[PET-OMat-S (machine-learned potential)] InAl2N3 [P3m1]: wavenumber of the lowest-lying optical phonon at the Brillouin zone centre (negative if imaginary) = 113.2 cm⁻¹
[DFT (PBEsol)] WO3 [Pm-3m], -0.5% biaxial strain in the (001) plane (remark: doubtful): wavenumber of the lowest-lying optical phonon at the Brillouin zone centre (negative if imaginary) = -306.1 cm⁻¹
[PET-OMAD-S (machine-learned potential)] fluorite-type NiSi2, -2% uniaxial strain along [111]: wavenumber of the lowest-lying optical phonon at the Brillouin zone centre (negative if imaginary) = 305.8 cm⁻¹
[SevenNet-l3i5 (machine-learned potential)] Ag3Zn [Pm-3m]: wavenumber of the lowest-lying optical phonon at the Brillouin zone centre (negative if imaginary) = 78.77 cm⁻¹